Zn3MnFe8O16 (R3m); r2SCAN+U, with HSE06's ε∞; largest longitudinal piezoelectric voltage coefficient 2.9 mV m/N; largest coupling of a longitudinal thickness vibration 0.0 %; largest coupling of a shear thickness vibration 0.0 %; largest harvesting figure e31,f²/ε 0.0 GPa